Calculations on interstitial H in amorphous InGaZnO4 (cooled at 270 K/ps) (168-atom sample no. 5) with HSE06 + transition-state theory with r2SCAN prefactors (remark: a learned potential made the glass; the activation energy is too high, to judge by measurements) yield a base-10 logarithm of the defect diffusivity in cm²/s at 100 °C in the +1 charge state of -14.0, a base-10 logarithm of the defect diffusivity in cm²/s at 200 °C in the +1 charge state of -11.5, a base-10 logarithm of the defect diffusivity in cm²/s at 300 °C in the +1 charge state of -9.9 and a base-10 logarithm of the defect diffusivity in cm²/s at 400 °C in the +1 charge state of -8.8.